Calculated properties

At the r2SCANh level, MgSnP2 in Cc, No. 9 shows an E_f of -0.3 eV per atom. According to r2SCAN+U, RhVF6 in R-3, No. 148 has an E_f of -2.5 eV per atom. At the HSEsol level, LuAlN2 in R-3m, No. 166 shows an E_f of -1.5 eV per atom. At the r²SCAN level, Lu3Fe2Si3 in Cmcm, No. 63 shows an E_f of -0.6 eV per atom. According to r²SCAN, ordered Ni2Al2Ge0.5Si0.5 in P3m1, No. 156 has an E_f of -0.6 eV per atom. According to r2SCAN+U, CaCoTc2O6 in Pc, No. 7 has an E_f of -2.0 eV per atom. According to r²SCAN, FeRh2Cu in Fm-3m has an E_f of -0.1 eV per atom. According to r²SCAN, NaSr2ReO6 in P21/c has an E_f of -2.5 eV per atom.